Computed values

Calculations on C1 Ge1 Na4 S6 (Cm) with RPBE yield a volume per atom of 26.5 Å^3/atom.